First-principles data

NaYAsBr [P4/mmm, #123] | r²SCAN | calculated minimum vertical band gap: 0.234 eV
KAuS [Cmcm, #63], -0.8% uniaxial strain along [001] | PBEsol0 | calculated minimum vertical band gap: 3.518 eV